When monoclinic In2Ga3Al3P8 in Pm, no. 6 is calculated with HSE06, the calculated largest energy gap near the Fermi level is 2.158 eV and the calculated HOMO-LUMO energy gap ΔEHL is 2.158 eV.

When the neutral point defect V_Cu in triclinic BaCu2Sb2Se6 in P-1, no. 2 (supercell of 33 atoms) is calculated with rev-vdW-DF2, the calculated largest energy gap near the Fermi level is 0.480 eV and the calculated HOMO-LUMO energy gap ΔEHL is 0.000 eV.